formula & symmetry & case & method & remark & result \\
\hline
Mg2ZrIn5 & I4/mmm, No. 139 & - & r2SCAN & - & V/N 23.1 Å³ per atom \\
Pb6CdTeO10 & C2221, No. 20 & - & r2SCAN & - & 6s orbital population per Pb atom (occupied states) 1.7; occupied Pb 6s band centre relative to the VBM -5.62 eV; 6p orbital population per Pb atom (occupied states) 1.1; occupied Pb 6p band centre relative to the VBM -2.59 eV; 4d orbital population per Cd atom (occupied states) 9.9; occupied Cd 4d band centre relative to the VBM -6.68 eV \\
Au3In2Bi2 & C2/m, No. 12 & - & r2SCAN+rVV10 & - & avg. Bader charge (Au) -0.66 e; avg. Bader charge (In) 0.57 e; avg. Bader charge (Bi) 0.42 e \\
Zr3Co2In2 & Cmmm & - & r2SCAN & - & orbital-resolved DOS at EF for Zr 4d (eV⁻¹ per Zr atom) 0.51; orbital-resolved DOS at EF for Co 3d (eV⁻¹ per Co atom) 0.37; orbital-resolved DOS at EF for In 5s (eV⁻¹ per In atom) 0.025; orbital-resolved DOS at EF for In 5p (eV⁻¹ per In atom) 0.17 \\
FePd2Pt & P4/mmm, No. 123 & - & r2SCAN & - & intraband plasma frequency 6.67 eV; rms band velocity at the Fermi level 6.09 ×10⁵ m/s; resistivity–mean free path product (ρλ) 7.61 ×10⁻¹⁶ Ω m²; ħω_p,min 4.56 eV; plasma frequency along the direction where it is highest 7.50 eV; resistivity–mean free path product along the best axis 5.84 ×10⁻¹⁶ Ω m² \\
Y6GaSb2 & P-62m, No. 189 & - & r2SCAN+rVV10 & - & shear modulus of elasticity 35.6 GPa; elastic modulus 90.3 GPa; Poisson ratio (ν) 0.27; D_calc 5.65 g/cm3; inverse volume compressibility 64.3 GPa; universal elastic anisotropy index 0.26 \\
Na2CaFeO4 & I-4, No. 82 & - & r2SCAN+U shifted to the HSE06 gap & - & photon energy at which the direct absorption coefficient reaches 1 μm⁻¹ 3.16 eV; computed absorption onset relative to the band gap 0.02 eV; photon energy at which the direct absorption coefficient reaches 10 μm⁻¹ 3.29 eV; direct-transition absorption coefficient α(589 nm) 0.00 per μm; ideal solar cell efficiency η (thickness L = 0.5 μm, direct absorption) 3.0 % \\
LaCr2Si2C & P4/mmm, No. 123 & - & r2SCAN & - & unscreened Drude plasma frequency ħω_p 2.19 eV; minimum unscreened plasma energy over polarizations 2.09 eV; lowest volume plasmon energy Ep 16.09 eV; opaque-surface solar absorptance α_sol 48 %; visible light transmittance of a 10 nm film 25 %; spectral width of the hyperbolic regime 0.00 eV \\
RbLuZnTe2S & Cmcm, No. 63 & - & r2SCAN+rVV10 & - & main component Vzz of the EFG tensor at Te 20.4 ×10²¹ V/m²; Te-site field-gradient asymmetry parameter 0.18; main component Vzz of the EFG tensor at S 6.45 ×10²¹ V/m²; S-site field-gradient asymmetry parameter 0.11; magnitude of e²qQ/h at the S site 10.8 MHz; highest NQR transition frequency for S 5.42 MHz \\
Ti4BiSb & Cmmm, No. 65 & - & r2SCAN & - & V/N 18.8 Å³ per atom \\
Hf3RhIr2Al3 & P-62m, No. 189 & - & r2SCAN & - & elastic constant C11 268 GPa; elastic constant C12 124 GPa; elastic constant C13 165 GPa; elastic constant C33 181 GPa; elastic constant C44 104 GPa \\
Rb3Li2F6 & Fmmm, No. 69 & - & r2SCAN & - & ΔHf -2.70 eV atom⁻¹ \\
Sr2Au3ZnGa4 & P-4m2, No. 115 & - & r2SCAN & - & elastic constant C11 117 GPa; elastic constant C12 37.9 GPa; elastic constant C13 64.1 GPa; elastic constant C33 106 GPa; elastic constant C44 26.1 GPa; elastic constant C66 20.8 GPa \\
Yb2CuGe6 & C2/m, No. 12 & - & r2SCAN & - & mean Bader basin volume V_Bader of Yb 16.0 Å^3; mean Bader basin volume V_Bader of Cu 14.5 Å^3; mean Bader basin volume V_Bader of Ge 21.2 Å^3 \\
Ru4Rh4Pt & I4/mmm, No. 139 & Mössbauer signal from 99Ru nuclei & r2SCAN & - & Ru IS vs. Ru metal -0.01 mm/s; quadrupolar coupling constant at the Ru nucleus -0.03 mm/s; main component Vzz of the EFG tensor at Ru -0.33 ×10²¹ V/m²; Ru-site field-gradient asymmetry parameter 0.27 \\
InGeIrO6 & P-31c, No. 163 & - & r2SCAN & - & mh* (ab plane) 0.72 m0; mh* along c 19 m0 \\
SrLa2Co3O9 & C2/c, No. 15 & - & r2SCAN+U & - & main component Vzz of the EFG tensor at Sr 4.08 ×10²¹ V/m²; Sr-site field-gradient asymmetry parameter 0.35; magnitude of e²qQ/h at the Sr site 30.1 MHz; highest NQR transition frequency for Sr 4.96 MHz; main component Vzz of the EFG tensor at La 5.06 ×10²¹ V/m²; La-site field-gradient asymmetry parameter 0.39 \\
SrCrTi(PO4)3 & R3c, No. 161 & - & r2SCAN+U & - & main component Vzz of the EFG tensor at Sr -14.2 ×10²¹ V/m²; Sr-site field-gradient asymmetry parameter 0.00; magnitude of e²qQ/h at the Sr site 105 MHz; highest NQR transition frequency for Sr 17.4 MHz; main component Vzz of the EFG tensor at Cr 0.27 ×10²¹ V/m²; Cr-site field-gradient asymmetry parameter 0.00 \\
Ti2CuAl & P4/mmm, No. 123 & - & r2SCAN & - & absorption cross section per particle volume (C_abs/V) for a small sphere immersed in water, 400 to 700 nm 17 μm²/μm³; absorption cross section per particle volume (C_abs/V) for a small sphere immersed in water, 700 to 1350 nm 7.0 μm²/μm³ \\
SrBiCuS3 & Cmcm, No. 63 & - & r2SCAN & elastically unstable & elastic constant C11 120 GPa; elastic constant C12 39.2 GPa; elastic constant C13 27.5 GPa; elastic constant C22 78.3 GPa; elastic constant C23 34.3 GPa; elastic constant C33 104 GPa \\
Mg8Cu2Al4Si7 & Pm, No. 6 & - & r2SCAN & - & distance between the nearest copper and silicon atoms 2.31 Å; distance between the nearest aluminum and silicon atoms 2.49 Å; distance between the nearest magnesium and silicon atoms 2.61 Å; distance between the nearest magnesium and copper atoms 2.68 Å \\
HgBeS2 & Pmn21, No. 31 & - & HSE06 & - & computed energy gap 1.98 eV \\
La4Ni3Au & Pmm2, No. 25 & - & r2SCAN & - & spectral width of the hyperbolic regime 0.00 eV; average interband ε₂ between 800 and 2500 nm 29 \\
VMoSb4 & Cm & - & r2SCAN & - & elastic constant C46 5.1 GPa \\
Mg2GaAs & R-3m, No. 166 & - & r2SCAN & - & ΔHf -0.46 eV atom⁻¹ \\
Fr2K(CO3)2 & C2/m, No. 12 & - & r2SCAN & - & main component Vzz of the EFG tensor at C 2.98 ×10²¹ V/m²; C-site field-gradient asymmetry parameter 0.00 \\
K2TlFeF6 & P21/c, No. 14 & - & HSE06 & - & computed minimum direct energy gap 4.18 eV; computed band gap including spin-orbit coupling 4.14 eV \\
LaScAl4 & R-3m, No. 166 & - & r2SCAN & - & intraband plasma frequency 2.85 eV; rms band velocity at the Fermi level 3.07 ×10⁵ m/s; resistivity–mean free path product (ρλ) 20.6 ×10⁻¹⁶ Ω m²; ħω_p,min 2.84 eV; plasma frequency along the direction where it is highest 2.87 eV; resistivity–mean free path product along the best axis 19.1 ×10⁻¹⁶ Ω m² \\
Y8PtSe3S4 & R-3m, No. 166 & - & r2SCAN & - & Re εr at 633 nm wavelength -2.0; imaginary part of the dielectric function at 633 nm 6.4 \\
Bi2(SeO3)3 & P21/c, No. 14 & - & r2SCAN & - & DOS effective mass md* of the conduction band 4.5 m0; conduction band effective density of states Nc at 300 K 2.4e+20 per cm³; CB1–CB2 separation 0.00 eV; hole effective mass mh* 12 m0; hole density-of-states effective mass 8.7 m0; valence band effective density of states Nv at 300 K 6.5e+20 per cm³ \\
MgIn2O4 & P4122 & - & r2SCAN + spin-orbit coupling & - & valence-band spin splitting 0.00 meV; energy separation of the spin-split conduction bands 0.00 meV \\
MgRh3Zn4 & P4/mmm, No. 123 & - & r2SCAN & - & V/N 13.8 Å³ per atom \\